First-principles data

According to vdW-DF3-opt2, trigonal SnW<sub>4</sub>S<sub>3</sub>Se<sub>7</sub> in P3m1 has a theoretical band gap of 0.00 eV.
At the v2-sregTM level, rhombohedral yttrium molybdenum oxide Y<sub>6</sub>MoO<sub>12</sub> in R-3 (shear strain of +1.5% between the [11-20] and [1-100] directions) shows a theoretical band gap of 2.44 eV.